CuAu-I GaAlAs2, substitutional gold on the aluminum site, an ordered alloy by HSE => highest stable charge 1 e, lowest stable charge -2 e
subsurface interstitial H under the Ni/Si-terminated NiSi(010) surface, axes b < a < c, 1.7 H atoms/nm², most stable site 2.15 to 4.3 Å deep by rev-vdW-DF2 (remark: this method missed its lab check on pure metals) => absorption energy (H taken from gaseous ½ H2, negative if exothermic) 0.93 eV, energy relative to H on the surface 1.34 eV
amorphous InGaZnO_x (In/Ga/Zn molar ratio 1/1/2), In atom (bonded to 6 O; 3.76 Å from the defect) at interstitial H (charge +1; as a hydroxyl; nearest metals Ga at 2.4 Å, Zn at 2.5 Å, Zn at 2.6 Å, Zn at 2.8 Å and Ga at 2.9 Å) by r²SCAN (remark: such values missed their lab check, which had only other elements; a learned potential made the glass) => quadrupole coupling C_Q of ¹¹⁵In 163 MHz, field-gradient asymmetry η 0.78
atomic I adsorbate/IrAl(110) (mixed Al/Ir termination) by rev-vdW-DF2 (remark: this method missed its lab check on binding energies) => harmonic free energy of adsorption at 10 Pa (200 °C) -1.94 eV, harmonic free energy of adsorption at 10 Pa (300 °C) -1.73 eV, harmonic free energy of adsorption at 10 Pa (400 °C) -1.53 eV
one Cu atom filling a single Sc vacancy 2.6 Å beneath the Al/Sc-terminated (111) facet of Al3Sc by r2SCAN+rVV10 on rescaled rev-vdW-DF2 geometries (remark: the same calculation in rev-vdW-DF2 missed its lab check on pure metals) => substitution energy (Cu taken from solid Cu, Sc returned to solid Sc) 2.31 eV, segregation energy (from the like site 4.9 Å deep, negative if this site is favored) -0.49 eV
wurtzite Al0.67Sc0.33N with Mg on 12.5% of the cation sites and compensating vacancies on 4.17% of the N sites, stress-free, one quasi-random Al26Sc16Mg6N46 cell by r2SCAN+rVV10 => static permittivity perpendicular to c (at fixed strain) 9.80, static permittivity along c (at fixed strain) 14.88
lead-doped ZrO2 in the polar Pca2_1 phase, Pb on 9.38% of cation sites with compensating V_O on 4.69% of O sites, stress-free, one quasi-random Zr29Pb3O61 cell, single domain, axis 1 the long one and 3 along the polarization as counted from fluorite by GGA-PBEsol (remark: not checked against measurements) => piezoelectric constant d33 -3.4 pm/V, piezoelectric constant d31 -1.7 pm/V, piezoelectric constant d32 -8.3 pm/V, piezoelectric constant d15 -4.7 pm/V, piezoelectric constant d24 10.0 pm/V, piezoelectric constant d33,f of a clamped film (along c) -6.35 pm/V
amorphous InGaZnO_x (In/Ga/Zn molar ratio 3/1/2), O atom (neighbours Ga at 1.88 Å (which has 4 O), Zn at 1.96 Å (4 O), In at 2.22 Å (6 O), In at 2.33 Å (5 O); 4.13 Å from the defect) at an O vacancy holding one H (charge 0; as H on metal; the missing O was bonded to 2 In, 1 Ga and 1 Zn; nearest metals Zn at 1.9 Å, Ga at 2.0 Å, In at 2.1 Å, In at 2.2 Å and Ga at 3.7 Å) by LAK on r2SCAN geometries (remark: not checked against measurements; a learned potential made the glass; it may ionize in a larger cell; this form is never the stable one in HSE06) => isotropic ¹⁷O hyperfine coupling -55.6 MHz, principal ¹⁷O hyperfine value (smallest in size) -48.6 MHz, principal ¹⁷O hyperfine value (middle in size) -48.8 MHz, principal ¹⁷O hyperfine value (largest in size) -69.4 MHz